Calculated properties

Task: estimate the r²SCAN-L result for K4WO5 [I4] (+1% biaxial strain in the (110) plane).
Answer: calculated lowest direct band-gap energy E_dir 3.377 eV

Q: What does DFT (PBEsol) give for rhombohedral Sr2NaO2I [R-3m, no. 166]?
A: The ΔHf is -2.12 eV per atom.

Task: estimate the HISS result for hexagonal MoCu5 [P-62m, no. 189] (on the lattice of MoPd5).
Answer: calculated band gap Eg 0.00 eV

Q: What does optPBE-vdW give for tetragonal Li2MoS4 [I-42m, no. 121]?
A: The volume is 25.1 A^3/atom.

Q: What does DFT (PBEsol) give for tetragonal Sr2CaPBi [P4/mmm, no. 123]?
A: The bulk modulus B is 35 GPa.

Task: estimate the MACE-MPA-0 (machine-learned potential) result for rhombohedral V2WNb2 [R-3m, no. 166].
Answer: shear modulus (VRH average) 28.75 GPa, Young's modulus (Voigt–Reuss–Hill average) 82.25 GPa, C11 242.5 GPa, C12 175.7 GPa, C13 176.8 GPa and C33 228.1 GPa

Task: estimate the DFT-LDA result for monoclinic PdSnS4 [P2/m, no. 10] (remark: doubtful: it relaxed to a cell whose proportions differ from the given one's by over 8%).
Answer: DOS near EF (about ±0.2 eV) 0.166 states/eV per atom

Q: What does HSE06 hybrid DFT give for monoclinic In4SiO8 [C2/m, no. 12] (at 16 GPa)?
A: The calculated lowest direct band-gap energy E_dir is 3.373 eV.

Q: What does BEEF-vdW give for orthorhombic Fe6GaAl5 [Cmmm, no. 65] (spins ferromagnetic)?
A: The DOS near EF (about ±0.4 eV) is 1.145 states/eV per atom, the degree of spin polarisation around EF is -62.88 % and the largest local magnetic moment (spin contribution) is 1.118 μB.

Task: estimate the HSE06 hybrid DFT result for GaSiO3 [P-31m] (+2.25% shear strain between [1-100] and [0001]).
Answer: calculated band gap Eg 5.39 eV

Q: What does PET-OMat-S (machine-learned potential) give for tetragonal AgPtAu6 [I4/mmm, no. 139] (+2.25% biaxial strain in the (110) plane)?
A: The volume is 17.7 A^3/atom.

Task: estimate the PBEsol+DMFT result for hexagonal ZrCo7 [P-6m2, no. 187].
Answer: largest screened d-shell local moment in the paramagnetic phase 0.607 μB, maximum instantaneous local moment of a d shell 1.598 μB and mass enhancement factor 1.807